First-principles data

1. an extra Pt atom in amorphous Ta4N5, relaxed from the largest voids, mean over sites: PBEsol on r2SCAN geometries (remark: the same calculation in r2SCAN missed its lab check; a learned potential made the glass; other atoms move most in some hops; an estimate, as the glass settled further at some sites; some hops end in hardly any well; single hops understate the barrier to diffusion) solution energy at the transition state of the lowest-barrier hop (bulk Pt reference) 1.66 eV